Calculated properties

Q: What does r²SCAN give for a 2D form of Se3 Te1 W2 (remark: doubtful)?
A: The conduction band minimum below the vacuum level is 3.44 eV.

Experiment gives ZrO2 (phase not stated) an electron affinity of 2.4 eV.
Task: estimate the HSE06@PBE result for the (001) surface of monoclinic ZrO2 in P21/c (10.4 Å film).
Answer: conduction band minimum below the vacuum level 2.78 eV

Task: estimate the HSE06 result for the (311) facet of B6 Sr1 in Pm-3m, #221 (slab thickness = 5.0 Å).
Answer: conduction band minimum below the vacuum level 3.13 eV

Task: estimate the HSE06 result for the (010) facet of Al1 Ga3 N3 P1 in Cm, #8 (slab thickness = 6.7 Å).
Answer: conduction band minimum below the vacuum level 3.27 eV

Task: estimate the PBEsol result for the (11-20) facet of Cd1 Hg2 Se3 in P3m1, #156 (slab thickness = 6.5 Å).
Answer: conduction band minimum below the vacuum level 4.49 eV

Q: What does optB88-vdW give for the (11-20) surface of KLuF4 in R-3m (5.8 Å film)?
A: The conduction band minimum below the vacuum level is 2.31 eV.

Q: What does PBEsol give for a (10-10) slab of Te1 Zn1 (thickness ≈ 7 Å, Se substituted for the outermost Te)?
A: The conduction band minimum below the vacuum level is 3.87 eV.

Task: estimate the r²SCAN result for a 2D form of S2 Se2 Sn1 Zr1 in Pm, #6 (N = 2 layers) (remark: doubtful: the smearing may have much effect on the result).
Answer: conduction band minimum below the vacuum level 6.38 eV

Task: estimate the PBEsol result for the (11-20) facet of C2 Si1 Ti1 in P63mc, #186 (slab thickness = 7.9 Å).
Answer: conduction band minimum below the vacuum level 3.48 eV

Task: estimate the PBE+D3(BJ) result for a 2D form of Ga2 Se1 Te1 in P-3m1, #164 (N = 2 layers) (remark: doubtful).
Answer: conduction band minimum below the vacuum level 4.53 eV

Task: estimate the PBEsol result for a (110) slab of O2 Si1 (thickness ≈ 11 Å, Se substituted for the outermost O).
Answer: conduction band minimum below the vacuum level 3.98 eV

Task: estimate the PBE0@PBE result for the (010) facet of M'-YTaO4 in P2/c, #13 (slab thickness = 16.6 Å).
Answer: conduction band minimum below the vacuum level 2.44 eV

Q: What does PBEsol give for the (11-20) facet of Mg2 S3 Se2 Zn3 in R3m, #160 (slab thickness = 7.9 Å)?
A: The conduction band minimum below the vacuum level is 3.55 eV.

Task: estimate the PBEsol result for the (11-20) surface of ilmenite-type MgSnO3 in R-3 (10.6 Å film).
Answer: conduction band minimum below the vacuum level 5.42 eV

Task: estimate the LDA result for the (100) facet of Cd1 Hg4 S5 in Imm2, #44 (slab thickness = 4.2 Å).
Answer: conduction band minimum below the vacuum level 4.42 eV

Task: estimate the r2SCAN+rVV10 result for the (11-20) facet of C1 Ge2 Si1 in P3m1, #156 (slab thickness = 3.5 Å).
Answer: conduction band minimum below the vacuum level 4.40 eV

Task: estimate the LDA result for the (11-20) facet of Al1 O3 Y1 in R-3c, #167 (slab thickness = 8.0 Å).
Answer: conduction band minimum below the vacuum level 3.01 eV

Q: What does PW91 give for the (10-11) surface of T2-MgAl2C2 in P-3m1 (7.9 Å film)?
A: The conduction band minimum below the vacuum level is 2.01 eV.

Q: What does HSE06@PBE give for the (100) facet of As1 Ga2 P1 in C2/m, #12 (slab thickness = 13.1 Å)?
A: The conduction band minimum below the vacuum level is 4.11 eV.

Task: estimate the PBEsol result for the (001) facet of Mg1 O5 Zr2 in Cmcm, #63 (slab thickness = 15.6 Å).
Answer: conduction band minimum below the vacuum level 1.53 eV

Q: What does PBE give for a sheet of PtS2 in P-3m1 (2 layers)?
A: The conduction band minimum below the vacuum level is 4.68 eV.

Task: estimate the WC result for the (11-20) facet of Cd2 Mg1 Se1 Te2 in P3m1, #156 (slab thickness = 4.5 Å).
Answer: conduction band minimum below the vacuum level 3.27 eV

Measurements on GeTe (R3m) find an electron affinity of 4.2 eV (2e+20 carriers per cm³, from Al-Al2O3-GeTe junction, tunnelling).
Q: What does PBE give for the (11-20) surface of α-GeTe in R3m (12.5 Å film)?
A: The conduction band minimum below the vacuum level is 3.93 eV.

Q: What does LAK give for the (110) facet of chalcopyrite AgInSe2 (slab thickness = 8.6 Å)?
A: The conduction band minimum below the vacuum level is 4.32 eV.

Task: estimate the LDA result for a 2D form of Ge1 S1 Sb2 Te3 in R3m, #160 (1 layer thick) (remark: doubtful).
Answer: conduction band minimum below the vacuum level 4.66 eV

Task: estimate the PBE result for the (010) facet of Ga3 In1 N4 in Cm, #8 (slab thickness = 6.6 Å).
Answer: conduction band minimum below the vacuum level 4.46 eV

Task: estimate the PBE result for the (100) facet of Ga1 In1 N2 in Pmn21, #31 (slab thickness = 6.8 Å).
Answer: conduction band minimum below the vacuum level 4.63 eV

Task: estimate the PW91 result for the (11-20) facet of lonsdaleite Si (9.6 Å slab, dangling bonds saturated with H).
Answer: conduction band minimum below the vacuum level 3.49 eV

Task: estimate the LDA result for the (11-20) surface of Cu2InAlSe4 in P-3m1 (7.9 Å film).
Answer: conduction band minimum below the vacuum level 4.16 eV

Task: estimate the rev-vdW-DF2 result for a 2D form of Ge2 S5 Sc2 in P-3m1, #164 (N = 2 layers).
Answer: conduction band minimum below the vacuum level 5.20 eV

Q: What does PBEsol+D3(BJ) give for a (001) slab of Mg1 O2 Zn1 (roughly 9 Å in thickness, corresponding to a {100} face of the cubic parent)?
A: The conduction band minimum below the vacuum level is 3.40 eV.

Q: What does PBE+rVV10L give for the neutral point defect Bi_Sb in a sheet of Bi1 Sb1 Te3 (cell size N_atoms = 20)?
A: The conduction band minimum below the vacuum level is 4.29 eV.